Computed values

ZnAlGaSe4 (space group Imma, no. 74) by GGA-PBEsol → mean electron mass 0.09 m_e
SrPd2InSi (space group P4/nmm, no. 129), (100) slab, 6.5 Å film by HSE (remark: doubtful: it includes the strain energy of another functional's geometry) → surface energy 0.86 J/m2
ScVFe2 (space group P4/mmm, no. 123) by PET-OMat-S (machine-learned potential) → lowest optical phonon at the zone centre (negative if imaginary) 130.3 cm⁻¹
MgHgZn6SeSTe6 (space group Cm, no. 8) by N12 → hole mass (harmonic mean over directions) 0.216 m_e, energy of mixing from Mg2Zn6SeSTe6 and Hg2Zn6SeSTe6 in the Cm structure -3.289 meV/atom
LaIrSb (space group P-62m), (10-10) surface, 12.9 Å film by r²SCAN → surface energy 0.89 J/m2
Rb4SeTe (space group R-3m) by r²SCAN → elastic constant C44 6.34 GPa, Poisson's ratio (Hill average) 0.315, longitudinal speed of sound in a polycrystal 2.608 km/s, transverse speed of sound in a polycrystal 1.356 km/s, elastic Debye temperature 124.5 K
U2SbN2 (space group P-3m1, no. 164), (11-20) slab, 5.7 Å film by GGA-PBEsol → work function 3.33 eV
Ba2LaRuO6 (space group Fm-3m, no. 225) by r2SCAN+D3(BJ)-ATM (remark: not the ground state) → net moment 0.30 μB/atom
Al5P2Sb3 (space group Imm2, no. 44) by GGA-PBEsol → hole mass (harmonic mean over directions) 0.290 m_e, shear modulus (Hill average) 34.32 GPa, Young's modulus (Hill average) 87.29 GPa, Poisson's ratio (Hill average) 0.272, Vickers hardness (empirical estimate) 5.183 GPa
MgCN2, (11-20) film, about 8 Å thick, with Ba for the outermost Mg by HSE → theoretical smallest direct gap 2.782 eV
Hf2ZrIn3 (space group Cmmm, no. 65) by GGA-PBEsol (remark: without LO-TO splitting) → top optical phonon 197 cm-1
CoAu2CuSn4 (space group P2/m, no. 10), point defect Pt_{Cu}, 1 in 4 by r²SCAN → substitution energy -1.15 eV
LiBaAs (space group P-6m2), Rb substituting for Ba, 1 in 8 by HSE → theoretical widest gap near the Fermi level 1.296 eV, theoretical gap between filled and empty levels 0.000 eV
CuZrBr6 (space group C2), neutral Zr vacancy, 32-atom cell, from the pure elements by BEEF-vdW (remark: doubtful: it includes the strain energy of another functional's geometry) → defect formation energy 8.61 eV
Mg4NiAu2 (space group R-3m) by GGA-PBEsol → energy of formation -0.40 eV/atom
Mn2FeCoN4 (space group I-4, no. 82), point defect Zn_{Mn} (site 1 of 2), 1 in 8 by GGA-PBEsol → density of states within about 0.4 eV of the Fermi level 0.694 states/eV per atom
Ba2Au4Ga3Sn (space group P-4m2, no. 115), point defect V_{Ga}^0 (4-fold site), 30-atom cell by r2SCAN+SOC → density of states within about 0.4 eV of the Fermi level 0.452 states/eV per atom
Ru2Al3 (space group I4/mmm), Mn substituting for Al (next to 6 Al and 8 Ru), 1 in 15 by r²SCAN → substitution energy 1.01 eV
Pt3Ni (space group Pmmm, no. 47), (110) slab, 8.8 Å film by GGA-PBEsol → surface energy 1.86 J/m2
MgSc4C2S (space group P-6m2), (11-20) surface, 8.4 Å film by r2SCAN+D3(BJ) → work function 3.20 eV
K4AuCuAsP (space group Cm, no. 8) by r²SCAN → bulk modulus 25 GPa
Mn3FeAl4 (space group P4/mmm), neutral Mn vacancy (next to 8 Al and 6 Mn), 32-atom cell, from the pure elements by vdW-DF-cx (remark: doubtful: it includes the strain energy of another functional's geometry) → defect formation energy 0.79 eV
La2MnAu3Ge4 (space group P-4m2, no. 115), point defect V_{Ge}^0 (site 3 of 3), 30-atom cell by r²SCAN → density of states within about 0.4 eV of the Fermi level 0.394 states/eV per atom, spin polarisation near the Fermi level -3.81 %, net spin moment of the cell 12.76 μB, largest spin moment on one atom 4.196 μB
Nb4SbSe8 (space group F-43m, no. 216), (001) slab, 5.3 Å film by GGA-PBEsol → work function 4.73 eV